Simulation summary

Compound, Space group, Theory, Remark, Mixing energy relative to Ga3Al2P4Sb and Ga3Al2As4Sb in the Imm2 structure [meV/atom]
Ga3Al2AsP3Sb, C2, B1WC, doubtful: it includes the strain energy of another functional's geometry, 2.886